Simulation summary

With PET-OMat-S (machine-learned potential), we obtain for Zn3SO2 (Cmc21) ((001) in-plane biaxial strain of +0.5%) a V/N of 14.7 Å³/atom.
Calculations on Ga6PAs5 (P3m1) ((10-10) in-plane biaxial strain of +2.4%, no out-of-plane cell relaxation) with DFT (r2SCAN) yield an average distance from each atom to its closest neighbor of 2.454 Å, a minimum first-shell coordination distance d_min of As of 2.464 Å and a maximum first-shell bond length around arsenic of 2.515 Å.
With SCAN, we obtain for lead zirconium tin oxide (Pb2ZrSnO6) (Amm2) ((100) in-plane biaxial strain of -1%) a calculated smallest valence-to-conduction band gap at the same k-point of 3.051 eV.
With MACE-MPA-0 (machine-learned potential), we obtain for beryllium zinc oxide (Be3ZnO4) (Amm2) (under uniaxial strain of +1.5% in the [010] direction) a lowest optical phonon frequency at Γ (imaginary shown as negative) of 110.6 1/cm.